- CdCu2O3 (Pmmn): DFT-PBEsol volume 11.8 Å³/atom